First-principles data

initially bare α-Al2O3(1-102), after replacing 8.2 O per nm² by S, reaction O(surface) + H2S(g) → S(surface) + H2O(g), cell area 1.22 nm²
functional: r2SCAN+rVV10
remark: not checked against measurements; a rebuilt layer, which a real surface needn't reach
coverage-averaged reaction energy, 0 → this coverage: 0.80 eV
avg. reaction energy, initial coverage 6.6 nm⁻², final coverage as stated: 0.91 eV

S-covered Al(100) at a coverage of 12.6 S atoms/nm², starting from the clean surface, reaction S(g) → S(surface), cell area 1.27 nm²
functional: RPBE//r2SCAN+rVV10
remark: r2SCAN+rVV10 missed its lab check; a rebuilt layer, which a real surface needn't reach
coverage-averaged reaction energy, 0 → this coverage: -4.46 eV

rearranged bare C54-TiSi2(001) carrying 0.6 adsorbed F per nm², reaction HF(g) → F(surface) + 1/2 H2(g), cell area 1.57 nm²
functional: rev-vdW-DF2//r2SCAN+rVV10
remark: not checked against measurements; a rebuilt layer, which a real surface needn't reach
coverage-averaged reaction energy, 0 → this coverage: -1.70 eV

H-capped Ge(100)-(2×1) dimer surface, one H per dimer atom, after F substitution of 4.7 H per square nanometre, reaction H(surface) + HF(g) → F(surface) + H2(g), cell area 1.28 nm²
functional: RPBE//r2SCAN+rVV10
remark: r2SCAN+rVV10 missed its lab check on metals
coverage-averaged reaction energy, 0 → this coverage: -0.23 eV
avg. reaction energy, initial coverage 3.1 nm⁻², final coverage as stated: -0.14 eV

Br-covered Rh(100) at a coverage of 7.0 Br atoms/nm², starting from the clean surface, reaction Br(g) → Br(surface), cell area 1.15 nm²
functional: rev-vdW-DF2//r2SCAN+rVV10
remark: r2SCAN+rVV10 missed its lab check; its electronic state is in doubt; r2SCAN+rVV10's magnetism here may be an artefact
coverage-averaged reaction energy, 0 → this coverage: -3.32 eV

initially bare rutile SnO2(110), after adsorbing 9.3 H per nm², reaction H(g) → H(surface), 1.29 nm² cell
functional: HSE06//r2SCAN+rVV10
remark: not checked against measurements; a rebuilt layer, which a real surface needn't reach; sensitive to the slab's thickness
coverage-averaged reaction energy, 0 → this coverage: -2.92 eV

fluorinated anatase-phase TiO2(001) with 4.7 nm⁻² terminal F, after adsorbing 0.8 nm⁻² of HF, reaction HF(g) → HF(surface, split or whole), cell area 1.28 nm²
functional: r2SCAN+rVV10
remark: not checked against measurements; a rebuilt layer, which a real surface needn't reach
coverage-averaged reaction energy, 0 → this coverage: -1.16 eV

initially bare rutile GeO2(110), after adsorbing 1.9 HBr per nm², reaction HBr(g) → HBr(surface, split or whole), 1.07 nm² cell
functional: HSE06//r2SCAN+rVV10
remark: not checked against measurements; sensitive to the slab's thickness
coverage-averaged reaction energy, 0 → this coverage: -1.56 eV
avg. reaction energy, initial coverage 0.9 nm⁻², final coverage as stated: -1.56 eV

initially bare Nb(110), after adsorbing 4.3 O per nm², reaction O(g) → O(surface), 0.92 nm² cell
functional: rev-vdW-DF2//r2SCAN+rVV10
remark: r2SCAN+rVV10 missed its lab check
coverage-averaged reaction energy, 0 → this coverage: -8.05 eV

initially bare 4H-SiC(11-20), after adsorbing 11.2 Cl per nm², reaction HCl(g) → Cl(surface) + 1/2 H2(g), 1.07 nm² cell
functional: rev-vdW-DF2//r2SCAN+rVV10
remark: r2SCAN+rVV10 missed its lab check on metals; a rebuilt layer, which a real surface needn't reach
coverage-averaged reaction energy, 0 → this coverage: -1.02 eV

α-quartz SiO2(0001), first with 9.7 F per nm², then with 4.2 HF per nm² adsorbed on top, reaction HF(g) → HF(surface, split or whole), cell area 1.44 nm²
functional: rev-vdW-DF2//r2SCAN+rVV10
remark: not checked against measurements; a rebuilt layer, which a real surface needn't reach
coverage-averaged reaction energy, 0 → this coverage: -0.53 eV
avg. reaction energy, initial coverage 2.8 nm⁻², final coverage as stated: -0.57 eV

H-covered Au(100) at a coverage of 5.9 H atoms/nm², starting from the clean surface, reaction H(g) → H(surface), cell area 1.34 nm²
functional: RPBE//r2SCAN+rVV10
remark: r2SCAN+rVV10 missed its lab check
coverage-averaged reaction energy, 0 → this coverage: -2.06 eV

Br-capped Si(100)-(2×1) dimer surface, one Br per dimer atom, after F substitution of 6.8 Br per square nanometre, reaction Br(surface) + HF(g) → F(surface) + HBr(g), cell area 1.18 nm²
functional: HSE06//r2SCAN+rVV10
remark: r2SCAN+rVV10 missed its lab check on metals
coverage-averaged reaction energy, 0 → this coverage: -0.16 eV
avg. reaction energy, initial coverage 5.1 nm⁻², final coverage as stated: -0.12 eV

rearranged, initially bare monoclinic ZrO2(001) surface in which 0.9 O atoms per nm² have each been replaced by 2 Br, reaction O(surface) + 2 HBr(g) → 2 Br(surface) + H2O(g), cell area 1.07 nm²
functional: r2SCAN+rVV10
remark: not checked against measurements
coverage-averaged reaction energy, 0 → this coverage: -3.13 eV

initially bare GaN(10-10), after replacing 4.1 N per nm² by 3 F each, reaction N(surface) + 3/2 F2(g) → 3 F(surface) + 1/2 N2(g), cell area 0.99 nm²
functional: RPBE//r2SCAN+rVV10
remark: not checked against measurements
coverage-averaged reaction energy, 0 → this coverage: -10.12 eV

H-adsorbed β-Si3N4(10-10) (13.6 atoms/nm² added to the pristine surface), reaction H(g) → H(surface), cell area 1.32 nm²
functional: r2SCAN+rVV10
remark: not checked against measurements; a rebuilt layer, which a real surface needn't reach
coverage-averaged reaction energy, 0 → this coverage: -3.28 eV

I-covered Ru(0001) at a coverage of 7.9 I atoms/nm², starting from the clean surface, reaction 1/2 I2(g) → I(surface), cell area 0.76 nm²
functional: r2SCAN+rVV10
remark: this method missed its lab check
coverage-averaged reaction energy, 0 → this coverage: -1.86 eV
avg. reaction energy, initial coverage 5.3 nm⁻², final coverage as stated: 0.03 eV

initially bare W(110), after adsorbing 10.6 S per nm², reaction 1/2 S2(g) → S(surface), 0.85 nm² cell
functional: RPBE//r2SCAN+rVV10
remark: r2SCAN+rVV10 missed its lab check
coverage-averaged reaction energy, 0 → this coverage: -2.59 eV
avg. reaction energy, initial coverage 7.1 nm⁻², final coverage as stated: -1.44 eV

initially bare monoclinic WO3(001), after adsorbing 5.5 HBr per nm², reaction HBr(g) → HBr(surface, split or whole), 1.08 nm² cell
functional: rev-vdW-DF2//r2SCAN+rVV10
remark: not checked against measurements
coverage-averaged reaction energy, 0 → this coverage: -0.77 eV
avg. reaction energy, initial coverage 3.7 nm⁻², final coverage as stated: -0.69 eV

H-covered Co(0001) at a coverage of 6.3 H atoms/nm², starting from the clean surface, reaction 1/2 H2(g) → H(surface), cell area 0.63 nm²
functional: rev-vdW-DF2//r2SCAN+rVV10
remark: r2SCAN+rVV10 missed its lab check
coverage-averaged reaction energy, 0 → this coverage: -0.54 eV
avg. reaction energy, initial coverage 4.8 nm⁻², final coverage as stated: -0.59 eV

F-covered Ir(100) at a coverage of 13.6 F atoms/nm², starting from the clean surface, reaction F(g) → F(surface), cell area 1.18 nm²
functional: rev-vdW-DF2//r2SCAN+rVV10
remark: r2SCAN+rVV10 missed its lab check
coverage-averaged reaction energy, 0 → this coverage: -3.68 eV

3.3 H atoms nm⁻² on initially bare Si0.5Ge0.5(100) with p(2×2) buckled dimers, reaction H(g) → H(surface), cell area 1.23 nm²
functional: rev-vdW-DF2//r2SCAN+rVV10
remark: r2SCAN+rVV10 missed its lab check on metals; one random arrangement of the alloy
coverage-averaged reaction energy, 0 → this coverage: -3.07 eV

initially bare Pd(100), after adsorbing 9.9 Cl per nm², reaction HCl(g) → Cl(surface) + 1/2 H2(g), 1.21 nm² cell
functional: RPBE//r2SCAN+rVV10
remark: r2SCAN+rVV10 missed its lab check; its electronic state is in doubt; r2SCAN+rVV10's magnetism here may be an artefact
coverage-averaged reaction energy, 0 → this coverage: 0.12 eV

rearranged fluorinated wurtzite ZnO(10-10) with surface F, after 4.5 O/nm² are each replaced by 2 F, reaction O(surface) + 2 HF(g) → 2 F(surface) + H2O(g), cell area 1.34 nm²
functional: HSE06//r2SCAN+rVV10
remark: not checked against measurements; a rebuilt layer, which a real surface needn't reach
coverage-averaged reaction energy, 0 → this coverage: -0.76 eV
avg. reaction energy, initial coverage 3.0 nm⁻², final coverage as stated: -0.79 eV

hydroxylated (111) surface of MgO bearing 13.1 bridging OH groups per nm², following replacement of 13.1 of these groups per nm² with fluorine, reaction OH(surface) + HF(g) → F(surface) + H2O(g), cell area 0.92 nm²
functional: r2SCAN+rVV10
remark: not checked against measurements
coverage-averaged reaction energy, 0 → this coverage: -0.68 eV
avg. reaction energy, initial coverage 9.8 nm⁻², final coverage as stated: -0.44 eV

clean CoSi2(111) (Si-Co-Si trilayer at the surface) after uptake of 12.8 N/nm², reaction NH3(g) → N(surface) + 3/2 H2(g), cell area 1.10 nm²
functional: RPBE//r2SCAN+rVV10
remark: not checked against measurements; a rebuilt layer, which a real surface needn't reach
coverage-averaged reaction energy, 0 → this coverage: 0.02 eV

surface-hydroxylated bixbyite Y2O3(111) (3.1 × 10¹⁴ bridging OH/cm²) after HCl uptake of 3.1 × 10¹⁴ cm⁻², reaction HCl(g) → HCl(surface, split or whole), cell area 1.94 nm²
functional: HSE06//r2SCAN+rVV10
remark: not checked against measurements; a rebuilt layer, which a real surface needn't reach
coverage-averaged reaction energy, 0 → this coverage: -2.13 eV
avg. reaction energy, initial coverage 2.1 nm⁻², final coverage as stated: -1.83 eV

initially bare diamond(100), with symmetric dimers (2×1), after adsorbing 1.0 HCl per nm², reaction HCl(g) → HCl(surface, split or whole), cell area 1.01 nm²
functional: HSE06//r2SCAN+rVV10
remark: r2SCAN+rVV10 missed its lab check on metals; r2SCAN+rVV10's magnetism here may be an artefact
coverage-averaged reaction energy, 0 → this coverage: -3.24 eV

initially bare tetragonal SrTiO3(001), TiO2-ended, after adsorbing 2.5 HBr per nm², reaction HBr(g) → HBr(surface, split or whole), 1.21 nm² cell
functional: RPBE//r2SCAN+rVV10
remark: not checked against measurements; a rebuilt layer, which a real surface needn't reach
coverage-averaged reaction energy, 0 → this coverage: -1.22 eV
avg. reaction energy, initial coverage 0.8 nm⁻², final coverage as stated: -1.12 eV